First-principles data

UPt4B (P6/mmm), +1.5% biaxial strain in the (11-20) plane, other dimensions held; rMS-RPBEl (remark: doubtful: the cells may be in different spin or electronic states, so their differences needn't come from the stated change); density of states within about 0.4 eV of the Fermi level 0.923 states/eV per atom; spin polarisation near the Fermi level 63.46 %; largest spin moment on one atom 2.236 μB
tetragonal URh₂Si₂ (I4/mmm, no. 139), under biaxial strain of +1.2% in the (110) plane; hybrid DFT (HSE06); density of states within about 0.4 eV of the Fermi level 0.298 states/eV per atom; largest spin moment on one atom 2.177 μB; vs expt.: unstrained URh2Si2 (ThCr2Si2 type, I4/mmm): ordered moment 1.95 μB (for U)
tetragonal Ti₂HfZrRh₁₂ (I4/mmm, no. 139); DFT (r2SCAN); density of states within about 0.4 eV of the Fermi level 0.849 states/eV per atom
trigonal Sn₃Pt₂Se₁₀ (P-3m1, no. 164), under biaxial strain of +2% in the (0001) plane; mBEEF; density of states within about 0.4 eV of the Fermi level 0.118 states/eV per atom
orthorhombic Pt₅Ga₃ (Pbam, no. 55), [001] axis strained uniaxially by -1%; DFT (r2SCAN); density of states within about 0.4 eV of the Fermi level 0.274 states/eV per atom; energy relative to the unstrained cell 0.584 meV/atom; uniaxial stress, positive in tension -1.304 GPa
monoclinic CoAu₂CuGe₂ (C2/m, no. 12), fixed CoAu₂CuSn₂ cell; DFT-PBEsol; density of states within about 0.4 eV of the Fermi level 0.716 states/eV per atom; largest spin moment on one atom 1.092 μB
tetragonal Ir₆CoSi₇ (P4/mmm, no. 123); DFT-PBEsol; density of states within about 0.4 eV of the Fermi level 0.506 states/eV per atom
monoclinic Ba₄W₂SO₇ (C2/m, no. 12); DFT-PBEsol; density of states within about 0.4 eV of the Fermi level 0.355 states/eV per atom; shear modulus (Hill average) 48.18 GPa; Young's modulus (Hill average) 127.3 GPa; Poisson's ratio (Hill average) 0.321; longitudinal speed of sound in a polycrystal 4.886 km/s; transverse speed of sound in a polycrystal 2.509 km/s
tetragonal V₂RhAuNi₈ (P-4m2, no. 115); DFT (r2SCAN); density of states within about 0.4 eV of the Fermi level 1.003 states/eV per atom
trigonal Nb₁₀Sn₇ (P-31m, no. 162); r2SCAN+SOC; density of states within about 0.4 eV of the Fermi level 0.603 states/eV per atom
monoclinic RhMnNi₂Se₈ (C2/m, no. 12), at a pressure of 4 GPa; DFT (LDA) (remark: not the ground state); density of states within about 0.4 eV of the Fermi level 0.484 states/eV per atom; spin polarisation near the Fermi level -15.06 %; largest spin moment on one atom 2.552 μB
trigonal TaPt₄SSe₉ (P3m1, no. 156); TASK; density of states within about 0.4 eV of the Fermi level 0.167 states/eV per atom